Calculated properties

## TiNbCAs (P63mc)
r2SCAN results
modulus of elasticity in shear: 135 GPa
Young's modulus E: 330 GPa
negative ratio of transverse to axial strain: 0.22
D_calc: 6.86 g cm⁻³
B: 199 GPa
Ranganathan–Ostoja-Starzewski anisotropy index: 0.26

## NiMnSc (Imma, no. 74)
r2SCAN results
modulus of elasticity in shear: 65.3 GPa
Young's modulus E: 164 GPa
negative ratio of transverse to axial strain: 0.25
D_calc: 5.85 g cm⁻³
B: 111 GPa
Ranganathan–Ostoja-Starzewski anisotropy index: 0.33

## RuFeTi4 (Amm2, no. 38)
r2SCAN results
modulus of elasticity in shear: 80.1 GPa
Young's modulus E: 203 GPa
negative ratio of transverse to axial strain: 0.27
D_calc: 6.51 g cm⁻³
B: 144 GPa
Ranganathan–Ostoja-Starzewski anisotropy index: 0.15

## CuBiBaTe3 (P2_1/m, no. 11)
r²SCAN+rVV10 results
modulus of elasticity in shear: 19.7 GPa
Young's modulus E: 49.9 GPa
negative ratio of transverse to axial strain: 0.27
D_calc: 6.60 g cm⁻³
B: 35.2 GPa
Ranganathan–Ostoja-Starzewski anisotropy index: 0.81

## Mo4YNa5O16 (I4_1/a, no. 88)
r2SCAN results
modulus of elasticity in shear: 24.1 GPa
Young's modulus E: 63.1 GPa
negative ratio of transverse to axial strain: 0.31
D_calc: 3.82 g cm⁻³
B: 56.0 GPa
Ranganathan–Ostoja-Starzewski anisotropy index: 0.22

## Sc8AsP3Te4 (R-3m, no. 166)
r2SCAN results
modulus of elasticity in shear: 55.6 GPa
Young's modulus E: 136 GPa
negative ratio of transverse to axial strain: 0.22
D_calc: 4.86 g cm⁻³
B: 82.1 GPa
Ranganathan–Ostoja-Starzewski anisotropy index: 0.36

## VGaInF6 (P312, no. 149)
r²SCAN+U results
modulus of elasticity in shear: 12.8 GPa
Young's modulus E: 34.7 GPa
negative ratio of transverse to axial strain: 0.36
D_calc: 3.95 g cm⁻³
B: 36.6 GPa
Ranganathan–Ostoja-Starzewski anisotropy index: 0.94

## Zn2PdCa (Cmcm, no. 63)
r2SCAN results
modulus of elasticity in shear: 20.7 GPa
Young's modulus E: 55.8 GPa
negative ratio of transverse to axial strain: 0.35
D_calc: 6.15 g cm⁻³
B: 58.4 GPa
Ranganathan–Ostoja-Starzewski anisotropy index: 0.86